r2SCAN ΔSCF on r2SCAN+rVV10 geometries gives a C atom (bonded to 2 F and C) of intact adsorbed hexafluorobutadiene on clean MgO(100) (coverage = 0.71/nm2) (remark: not checked against measurements; at best metastable, as a reacted form is lower) an initial-state C 1s binding energy shift with respect to C bound to 2 F and another C in gaseous C₄F₆ of -1.30 eV.
r2SCAN ΔSCF on r2SCAN+rVV10 geometries predicts that a C atom (bonded to 2 H, N and C) of intact adsorbed HNEtMe on pristine copper (111) substrate (coverage = 1.14/nm2) (remark: not checked against measurements) has an initial-state part of the C 1s shift (relative to C bonded to 2 H, N and C in gaseous HNEtMe, after adding the adsorbate-free surface's work function) of 1.66 eV.
r2SCAN ΔSCF on r2SCAN+rVV10 geometries predicts that a C atom (bonded to O and Co; C-O 1.14 Å, C-Co 1.78 Å) of intact adsorbed Co(CO)3(NO) on hydroxylated monoclinic HfO2(-111), with 2.3 terminal OH and 2.3 bridging OH per nm² (coverage 0.76 per nm²) (remark: not checked against measurements; a bond of the surface opens) has an initial-state term of the C 1s core-level binding-energy shift relative to C with O and Co neighbours in gaseous Co(CO)₃(NO) of -0.56 eV.
r2SCAN ΔSCF on r2SCAN+rVV10 geometries predicts that a C atom (in C13H17HfO; bonded to 3 C and Hf; one of 2 alike) of reacted Hf(MeCp)2Me(OMe) (split into C13H17HfO (on O) and CH3 (on Cu)) on clean Cu₂O(111) (coverage = 0.81/nm2) (remark: not checked against measurements; another termination may be more stable; the surface is metastable, as it has a lower form; includes a rearrangement of the slab; other products may be lower) has an initial-state part of the C 1s shift (relative to C bonded to 3 C and Hf in gaseous Hf(MeCp)2Me(OMe)) of 1.33 eV.
r2SCAN ΔSCF predicts that a pair made of C incorporated on the O sublattice and Ga incorporated on the Zr sublattice (CO–GaZr) in baddeleyite (ZrO₂) (charge +3, on the O site with 3 Zr at 2.05 to 2.16 Å, atom: C with 2 O at 1.28 Å and 1 Ga at 1.92 Å, part of the defect) (remark: such values missed their lab check) has an initial-state contribution to the C 1s core-level shift relative to interstitial C in charge state +4 of -2.79 eV.
r2SCAN ΔSCF on r2SCAN+rVV10 geometries gives a C atom (in C5H3F6O2; bonded to 2 C and O) of reacted hexafluoroacetylacetone (enol) (turned into C5H3F6O2 (with H from the slab, on Si)) on Si(110) surface with each outermost Si atom capped by one H atom (coverage = 0.80/nm2) (remark: not checked against measurements; other products may be lower) an initial-state part of the C 1s shift (relative to C bonded to O and 2 C in gaseous Hhfac, 1.31, 1.36 and 1.52 Å from its heavy neighbours) of -1.27 eV.
r2SCAN ΔSCF on r2SCAN+rVV10 geometries gives a C atom (bonded to 3 H and N; one of 3 alike) of intact adsorbed AlH3(NMe3) on Ru(0001), with a full layer of H in fcc hollows (coverage 0.99 per nm²) (remark: not checked against measurements) an initial-state part of the C 1s shift (relative to C bonded to 3 H and N in gaseous AlH3(NMe3), after adding the adsorbate-free surface's work function) of 1.23 eV.
r2SCAN ΔSCF on r2SCAN+rVV10 geometries predicts that a C atom (in C6H15NSi; bonded to H, N and 2 C; one of 2 alike) of reacted SiH3(NiPr2) (split into C6H16NSi (on N and Ta) and H (on Ta)) on clean, distorted cubic TaN(100) surface (coverage = 0.65/nm2) (remark: not checked against measurements; the thin slab distorts; the surface is metastable, as it has a lower form; the slab is probably too thin, so it may be 0.4 eV off; other products may be lower) has an initial-state part of the C 1s shift (relative to C bonded to H, N and 2 C in gaseous SiH3(NiPr2), after adding the adsorbate-free surface's work function) of 0.25 eV.
r2SCAN ΔSCF on r2SCAN+rVV10 geometries predicts that a C atom (bonded to 3 H and N) of intact adsorbed HNEtMe on bare TiN(100) (coverage 0.86 per nm²) (remark: not checked against measurements) has an initial-state part of the C 1s shift (relative to C bonded to 3 H and N in gaseous HNEtMe, after adding the adsorbate-free surface's work function) of 0.81 eV.
r2SCAN ΔSCF on r2SCAN+rVV10 geometries predicts that a C atom (in C5H7O2; bonded to O and 2 C; one of 2 alike) of reacted acetylacetone (enol) (split into C5H7O2 (on In) and H (on O)) on bare (111) surface of cubic bixbyite In₂O₃ (coverage = 0.56/nm2) (remark: not checked against measurements; other products may be lower) has an initial-state part of the C 1s shift (relative to C bonded to O and 2 C in gaseous Hacac, C-O 1.25 Å, C-C 1.43 to 1.50 Å) of 0.91 eV.
r2SCAN ΔSCF on r2SCAN+rVV10 geometries predicts that a C atom (in C9H17HfN2O3; bonded to H and 2 C; C-C 1.34 to 1.49 Å) of the adsorbed product of the step O-Hf(C5H5)(NMe2)2* + O3 → O-Hf(NMe2)2(C5H5O3)* (earlier: HfCp(NMe2)3 binds at O-H and loses NMe2 as HNMe2) on SiO₂(101) (α-cristobalite, single SiOH: 4.9 nm⁻²) (coverage = 0.61/nm2) (remark: not checked against measurements; the product may have lower forms) has an initial-state part of the C 1s shift (relative to C bonded to H, 2 C and Hf in gaseous HfCp(NMe2)3) of -0.08 eV.
r2SCAN ΔSCF on r2SCAN+rVV10 geometries gives a C atom (bonded to O and Co, and to N of the surface) of intact adsorbed CoCp(CO)2 on clean AlN(101̄0) (coverage = 1.08/nm2) (remark: not checked against measurements) an initial-state part of the C 1s shift (relative to C bonded to O and Co in gaseous CoCp(CO)2) of 1.07 eV.
r2SCAN ΔSCF predicts that a pair made of C incorporated on the Al sublattice and Y incorporated on the Al sublattice (CAl–YAl) in α-Al₂O₃ (R3̄c, No. 167) (charge +1, atom: C with 3 O at 1.30 Å and 1 Y at 3.12 Å, part of the defect) (remark: such values missed their lab check) has an initial-state term of ΔE_B(C 1s) (reference: C on the Al site, defect charge +1) of 0.06 eV.
r2SCAN ΔSCF on r2SCAN+rVV10 geometries predicts that a C atom (bonded to 3 H and N; one of 8 alike) of intact adsorbed Ti(NMe2)4 on pristine molybdenum (110) substrate (coverage = 0.89/nm2) (remark: not checked against measurements) has an initial-state part of the C 1s shift (relative to C bonded to 3 H and N in gaseous Ti(NMe2)4, a mean over 8 such atoms, after adding the adsorbate-free surface's work function) of 1.69 eV.
r2SCAN ΔSCF on r2SCAN+rVV10 geometries predicts that a C atom (in C4H12N2Si; bonded to 2 H and N) of the adsorbed product of the step N-SiH(NMe2)2* + H → N-SiH(NMe2)(NMeCH2)* + H2 (earlier: SiH(NMe2)3 binds at N-H and loses NMe2 as HNMe2) on β-Si3N4(0001) with 6.0 NH2 and 6.0 NH per nm² (coverage 0.67 per nm²) (remark: not checked against measurements; the product may have lower forms; about the mean of a spin-split line) has an initial-state term of the carbon 1s core-level shift (CLS), taking carbon bonded to 3 H and N in an isolated SiH[N(CH₃)₂]₃ molecule as zero of -0.82 eV.
r2SCAN ΔSCF on r2SCAN+rVV10 geometries gives a C atom (in C2H6Al; bonded to 3 H and Al; one of 2 alike) of the adsorbed product of the step O-H* + AlMe3 → O-AlMe2* + CH4 on hydroxylated hexagonal La2O3(0001), with 10.0 OH per nm² (coverage 0.83 per nm²) (remark: not checked against measurements; one of several forms of this termination; the surface is metastable, as it has a lower form; the product may have lower forms) an initial-state contribution to the C 1s core-level shift relative to C bonded to 3 H and Al in gas-phase AlMe3 of -1.19 eV.